Calculated properties

YTiZr6Cu4 [I4mm]
functional: DFT-r2SCAN
V/N: 19 A^3/atom

sulvanite-type Cu3NbS4
functional: MVS
conduction-band effective mass: 1.26 mₑ

Cr2W5 [C2/m], (010)-plane biaxial strain: +2.4%
functional: SevenNet-l3i5 (machine-learned potential)
V/N: 15 A^3/atom

GeClBr [C2/m], at 2 GPa
functional: DSH
calculated direct gap Eg,dir: 3.600 eV

Ta2MnSe4 [C2/m], parallel spin configuration
functional: DFT-HSE06
calculated electronic band gap: 0.0 eV

HfZrVN2 [Cm], cell parameters taken from HfZrTiN2
functional: DFT-PBEsol
average DOS within approximately ±0.2 eV of the Fermi level: 0.425 states/eV per atom

CdI2-type HfSe2, +3% strain applied along the [0001] axis
functional: HSE06+D3
V/N: 26 A^3/atom

BaCa5ZrO8 [Immm]
functional: rigid-ion Morse (force field)
V/N: 16 A^3/atom